DFT results

crystal	space group	system	method	cutoff frequency for 50% of the phonon heat transport [cm-1]	cutoff frequency for 90% of the phonon heat transport [cm-1]
RhTaO4	I41md	T/K = 600	r2SCAN	69	224
Zn2NI	Pnma	T/K = 300	r2SCAN	206	300
BaGaAlS4	P4/nbm	T/K = 300	r2SCAN+rVV10	54	200
ZrRuTe	F-43m	at 300 K	r2SCAN	90	161
T2-MgAl2C2	-	T/K = 600	r2SCAN	162	438
Mg2GaPN4	Pmn21	T/K = 600	r2SCAN	91	243
orthorhombic manganese germanium nitride	-	T/K = 300	r2SCAN	75	154
K2Zn3O4	C2/c	T/K = 300	r2SCAN	53	170
disodium hydrogen phosphate (Na2HPO4)	P21/c	T/K = 300	r2SCAN	67	243
Zn5SeS4	P3m1	T/K = 600	r2SCAN	48	99
indium monosulfide (InS)	Pnnm	T/K = 300	r2SCAN	31	84
Ca3Ga2P4	C2/c	at 300 K	r2SCAN	51	158
Cs2AgNbSe4	Fddd	at 300 K	r2SCAN+rVV10	22	88
SrGe2B2O8	Pnma	T/K = 600	r2SCAN	55	231
Gd2MoO3(SeO3)3	P-1	T/K = 300	r2SCAN	42	102
DyMoO4Cl	C2/m	T/K = 300	r2SCAN	45	199